Simulation summary

r²SCAN run on IrAl(110)/WC-type TaN(0001) CSL heterointerface (Ta-terminated TaN) with interstitial N, most stable interstitial site, one solute atom per 1.14 nm², matched at 9:16 surface cells, rotated by 5.9°, TaN strained by -0.4% and -4.2% (remark: not checked against measurements; an idealized interface, with no sites tried inside the TaN) finished: segregation energy from an interstitial site in bulk IrAl (negative if bound) = -3.92 eV
PBE0-D3(BJ) on r2SCAN+rVV10 geometries run on phosphosilicate glass (P/Si molar ratio 0.125, simulated as Si32P4O74), reaction P=O + H2O → P(OH)-OH of one molecule with one P=O bond, at one 1.45 Å bond picked as typical, with the attacked P bonded to O at 1.45, O at 1.57, O at 1.57 and O at 1.58 Å, and the double bond's O to 1 P (remark: barely checked against measurements; the glass is a bond-switching model; probably about 0.2 eV too low, to judge by coupled cluster on molecules) finished: transition-state energy (relative to the free gas and the empty glass) = 1.23 eV, activation barrier (from the molecule's lowest state beside the bond) = 1.63 eV
r2SCAN+rVV10 run on otherwise H-covered 4H-SiC(0001) with bilayer steps, reaction SiHCl3(g) → SiCl3* + H* (dissociative adsorption; SiCl3 goes to the Si atom and H to the C atom) at an atom of a step's edge and a top atom bonded to it (bare C and bare Si), 2.62 nm² cell finished: zero-point correction to the adsorption energy before reaction = 0.02 eV, zero-point correction to the reaction energy (from the separated reactants to the product) = 0.10 eV
HSE06-D3(BJ)//r2SCAN+rVV10 run on hydroxylated α-cristobalite SiO2(101) with 4.9 single silanols per nm², etch step (*O)3Si(OH) + SF4(g) → (*O)3SiF + SF3(OH)(g) (SF4 replacing OH), 1.63 nm² cell (remark: not checked against measurements) finished: adsorption energy before reaction (negative if bound) = -0.44 eV, reaction energy (from the separated reactants to the separated products) = -0.53 eV, reaction energy (from the separated reactants to the separated products, at the best site found) = -0.62 eV, reaction energy (from the separated reactants to the adsorbed products, before desorption) = -0.51 eV, desorption energy of the gaseous product = -0.02 eV